Computed values

amorphous HfO<sub>2</sub> with 6.7 OH per 100 Å² of surface, reaction [C4H9S]* + GaMe3 → Me* + [C4H9S]GaMe2 (GaMe3 = trimethylgallium) at a full inhibitor layer of butanethiol (bound by BuSH + OH* → C4H9S* + H2O; 3.3 per nm²), 1.19 nm² cell, gas at 10 Pa; transition-state theory on HSE06-D3(BJ)//r²SCAN+rVV10 (remark: not checked against measurements; from a constrained structure, not a true saddle; one patch of a glass that a learned potential made; the products lie above the transition state; with estimated vibrations); log₁₀ of the net reaction rate per surface site (s⁻¹) at 150 °C, side reactions ignored: -6.1; log₁₀ of the net reaction rate per surface site (s⁻¹) at 250 °C, side reactions ignored: -5.5; log₁₀ of the net reaction rate per surface site (s⁻¹) at 350 °C, side reactions ignored: -5.0
bare TiN(100) surface, reaction Ru(EtCp)2 → C14H17Ru* + H* (by C-H scission, on the surface's metal atoms; Ru(EtCp)2 = bis(ethylcyclopentadienyl)ruthenium) at a full inhibitor layer of 2,2,6,6-tetramethyl-3,5-heptanedione (enol) (bound by Hthd → C11H19O2* + ½ H2; 1.7 per nm²), less one molecule per cell,, 1.78 nm² cell, gas at 10 Pa; transition-state theory on r²SCAN+rVV10 (remark: not checked against measurements; a higher saddle may lie on the way; no saddle was found; the products lie above the transition state; with estimated vibrations); log10 γ (γ = reaction probability per collision) at 250 °C: -1.8
OH-terminated α-cristobalite SiO<sub>2</sub>(101) (single silanols, 4.9 OH/nm²), reaction Ru(tmm)(CO)3 → Ru(tmm)(CO)2* + CO (Ru(tmm)(CO)3 = tricarbonyl(trimethylenemethane)ruthenium), 1.63 nm² cell; r²SCAN+rVV10 (remark: this method missed its lab check on barriers; a lower path may exist); activation barrier from the adsorbed state: 1.71 eV; E<sub>TS</sub> relative to the separated reactants: 1.11 eV
bare W(110) slab, reaction ZrCp(NMe2)3 → C11H22N3Zr* + H* (by C-H scission; ZrCp(NMe2)3 = (cyclopentadienyl)tris(dimethylamido)zirconium) at a full inhibitor layer of (dimethylamino)trimethylsilane (bound by SiMe3(NMe2) → SiC5H14N* + ½ H2; 2.0 per nm²), less one molecule per cell,, 1.48 nm² cell, gas at 10 Pa; transition-state theory on r²SCAN+rVV10 (remark: not checked against measurements; an unconfirmed saddle; with estimated vibrations); E<sub>a</sub>(from adsorbed state, 250 °C) in the Arrhenius rate law: 0.29 eV; log10 of the pre-exponential factor for the reaction from the adsorbed state in s⁻¹ at 250 °C: 13.1; log k (base 10, k in s⁻¹) for the surface reaction from the adsorbed state at 250 °C: 10.3; log10 of the back-reaction rate constant in s⁻¹ at 250 °C: 5.5; log10 γ (γ = reaction probability per collision) at 250 °C: 0.0